First-principles data

When the band of the bend of OH bonded to Si (mixed with the Si-O stretch of OH bonded to Si; motion of the slab's own bonds; one mode per cell) at the reacting site after the step O-H* + SiCl4 → O-SiCl3* + HCl on a-SiO₂ (4.1 OH/nm²) (computational cell 1.5 nm² in area) is calculated with r2SCAN+rVV10 (remark: such values missed their lab check in r2SCAN+rVV10; one small patch, and a learned potential made the glass; the product may have lower forms; less sure, as it couples to atoms that were held), the harmonic frequency is 950 1/cm. When an N atom (bonded to 4 Si at 1.78 to 1.98 Å; 3.0 Å from the defect's centre; 1.8 Å into the amorphous Si3N4 from the interface) at an N vacancy (charge 0; spin moment 1 μB; 3.3 Å into the amorphous Si3N4 from the interface) in a stack of Si₃N₄-on-silicon system with (001) substrate orientation is calculated with PBEsol ΔSCF on HSE06 geometries (remark: atoms' shifts narrowly missed their lab check; one small model of the interface; the mean of any spin-split line), the ΔEB(N 1s) referenced to the average line position inside the a-Si₃N₄ layer without the defect is 1.10 eV. We ran DFT-r2SCAN on an In atom (bonded to 5 O at 2.09 to 2.25 Å) in amorphous InGaZnO4 (defect-free, quenched sample 2) (remark: such values missed their lab check, which had only other elements; a learned potential made the glass) and found that its ¹¹⁵In C_Q is 304 MHz and its electric field gradient asymmetry parameter is 0.31. When the etch step (*Ge)SiF3 + F(g) → *Ge• + SiF4(g) (F• breaking the last Si-Ge back bond, from the Si side; once the site has reacted with 2 F2; Ge in place of two of the site's Si neighbours) on Si(100)-(2×1), with one F on each dimer atom (1.18 nm² cell) is calculated with HSE06-D3(BJ)//r2SCAN+rVV10 (remark: not checked against measurements; other bonds change too), the reaction energy from the separated reactants to the separated products is -4.25 eV, the reaction energy from the separated reactants to the adsorbed products, before desorption is -4.68 eV and the desorption energy (E_des) of the gas-phase product is 0.43 eV. When an interstitial manganese atom (Mnᵢ) in sinoite (Si₂N₂O) (at the energy minimum of the migration path) is calculated with DFT-HSE06 (remark: the supercell may bias an open shell's anisotropy; not checked against measurements), the lowest eigenvalue of the elastic dipole tensor in charge state +2, with the Fermi level at the VBM (positive for lattice expansion) is -9.3 eV, the intermediate principal value of the force dipole tensor (elastic dipole, positive for dilation of the crystal) in the +2 charge state, EF at the valence band top is -8.4 eV and the P1 in the +2 charge state for EF = Ev (elastic dipole principal values ordered P1 ≥ P2 ≥ P3, positive for dilatation of the crystal) is -5.9 eV. We ran RPBE at r2SCAN's lattice on the nitrogen–hydrogen complex (N_O–Hᵢ) in polar orthorhombic HfO₂ (Pca2₁) (charge 0, at a 3-fold site of O, C1 symmetry, local vibrational mode: the 2nd highest of 3, a bend or wag of H across its bond to N) and found that its harmonic vibrational frequency is 929 1/cm. We ran r2SCAN+rVV10 on the reaction NMe2* → NMe* + CH3* (ligand's decomposition on a metal; following HNMe2 → NMe2* + H) on bare Ru(0001) facet (slab model with a 1.01 nm² lateral cell) and found that its transition-state Bader charge of the reacting N atom is -0.94 e and its transition-state Bader charge of the reacting C atom is -0.09 e. We ran DFT-r2SCAN on Crᵢ diffusion in beta-Si₃N₄ (path: the lowest for long-range travel along one line, charge +2) (remark: the supercell may bias an open shell's anisotropy; not checked against measurements) and found that its strain derivative of the migration barrier for biaxial strain in the (001) plane (tensile positive) is -33 meV/%, its lower limit over orientations of the slope of hopping barrier versus tensile strain, uniaxial loading along [100] is -41 meV/% and its maximum strain derivative of the migration barrier over orientations, uniaxial stress along [100] (tensile strain positive) is 32 meV/%. We ran r2SCAN ΔSCF on r2SCAN+rVV10 geometries on a C atom (bonded to 2 F and C, and to Mo of the surface; one of 2 alike) of intact adsorbed hexafluorobutadiene on Mo(110) with one threefold-site O atom per two top-layer Mo atoms (2×1 periodicity) (areal coverage of 0.89 per square nanometer) (remark: not checked against measurements; a bond of the surface opens) and found that its vacuum-referenced C 1s binding-energy shift (work function of the adsorbate-free surface added) vs. gas-phase C₄F₆ (C bonded to 2 F and C) is -3.34 eV, its initial-state term of ΔEB(C 1s) relative to C bonded to 2 F and C in gaseous C₄F₆ (adsorbate-free work function φ added to the surface EB) is -0.64 eV and its C 1s final-state shift vs. C bonded to 2 F and one C in gas-phase C₄F₆ after addition of the adsorbate-free substrate's work function is -2.70 eV. When thermal ALD, film: RuAl, starting surface: RuAl(100), Al-terminated, pulse sequence: RuH₂(PF₃)₄, AlCl₃, H₂ (doses: 10 Pa for 2 s then 100 Pa for 10 s then 100 Pa for 10 s, with 5 s purges) is calculated with a mean-field microkinetic model on optB88-vdW//rev-vdW-DF2 (worse than guessing on published processes) (remark: this model missed its lab check; growth from the precursor alone may be false; no growth of RuAl, with solid RuP2 favoured; that may be false, as this functional puts deposition too far uphill), the net GPC (Al, 100 °C) is 0.00 atoms/nm² and the net GPC (Ru, 100 °C) is 0.00 atoms/nm². We ran optB88-vdW//r2SCAN+rVV10 on tricarbonyl(2,3-dimethylbutadiene)ruthenium adsorbed on a full inhibitor layer of aniline (bound by aniline → C6H6N* + ½ H2; 5.4 per nm²), less one molecule per cell, on clean (111) facet of Cu (1.48 nm² of surface per supercell) (remark: not checked against measurements) and found that its molecular adsorption energy (negative if bound) is -0.67 eV. When missing O atom with N added, near the boundary of amorphous SiO₂ on amorphous InGaZnO₄ (model 2) (depth in a-InGaZnO₄ = 6.6 Å, relative to interface 1) is calculated with DFT-HSE06 (remark: one site in one model), the net spin moment of the cell at charge +2 is 1 μB, the length of the shortest bond formed by the N atom, with O, charge state +2 is 1.312 Å, the net atomic charge on the N atom from IAO population analysis, charge state +2 is -0.28 e and the largest atomic Hirshfeld spin population, on N, charge state +2 is 0.56 μB. When Cu at the fcc Rh Σ5 (310)[001] symmetric tilt GB (one segregated atom for every 0.91 nm² of boundary) is calculated with DFT-PBEsol (remark: only its sign in r2SCAN was checked against measurements), the Rice-Wang change in cleavage work per impurity atom (negative when embrittling), impurity at its minimum-energy site on either cleaved surface is -0.65 eV. We ran r2SCAN+rVV10 on Si0.5Ge0.5(100)-(2×1), with one H on each dimer atom, after adsorbing 1.6 HF per nm² (1.23 nm² cell) (remark: a rebuilt layer, which a real surface needn't reach; from a provisional projection; one random arrangement of the alloy) and found that its mean ICOHP for H-Si pairs where the added H binds to 1 Si is -5.99 eV and its mean ICOBI per H–Si bond, added H with 1 Si neighbors is 0.94. We ran ωB97X-D3(BJ) on the transition state of the gas-phase reaction Zr(N(CH3)2)4 + SiH3NHSiH3 → Zr(N(SiH3)2)(N(CH3)2)3 + HN(CH3)2 (singlet path; second reactant: a molecular model of an imide bridge; surface modeled: silicon nitride) and found that its H-N distance (forming bond) is 1.42 Å and its MBO of the forming H–N bond is 0.32. We ran rev-vdW-DF2 on the reaction cyclo[CCH(O)CHCHCHCH]* → CHCHCHCHCCHO* on Ir(211) (remark: not checked against measurements) and found that its ΔrE for separately adsorbed species is -0.98 eV. We ran r2SCAN+rVV10 on the reaction Si-F + H2O → Si-OH + HF of one molecule with one Si-F bond in Si₃₆F₈O₆₈ model of FSG (SiOF) containing 7 atom % F (at one 1.59 Å bond picked for a low transition state, with the attacked Si bonded to 1 F and 3 O, and the leaving F to 1 Si, at the transition state) (remark: the glass is a bond-switching model) and found that its QTAIM charge of the attacked Si center is 3.26 e, its Bader charge q(F) of the leaving atom is -0.82 e, its atoms-in-molecules (AIM) net charge of the molecule's oxygen is -1.46 e and its q_Bader(transferred H) is 0.70 e. We ran optB88-vdW//r2SCAN+rVV10 on the reaction [C4H9S]* + Ru(EtCp)2 → EtCp* + [C4H9S]Ru(EtCp) (Ru(EtCp)2 = bis(ethylcyclopentadienyl)ruthenium) at a full inhibitor layer of butanethiol (bound by BuSH + OH* → C4H9S* + H2O; 3.1 per nm²), less one molecule per cell, on amorphous Ta₂O₅ surface with an OH density of 4.7 nm⁻² (1.27 nm² of surface per supercell) (remark: not checked against measurements; one patch of a glass that a learned potential made; the slab has a lower form) and found that its reaction energy from the separated reactants to the separated products is 1.34 eV. When [Au(SO₃)(H₂O)]⁻ dissolved in water (linear, singlet, ligand bound by 1 S; ligand, in any protonation state: sulfite) is calculated with B3LYP-D4/C-PCM with 12 explicit outer waters, the average Au–S bond distance to the ligand is 2.262 Å, the mean Au–O(water) bond distance is 2.112 Å, the nHB donated to outer-shell waters is 2 and the number of solute–outer water hydrogen bonds with the solute as acceptor is 7.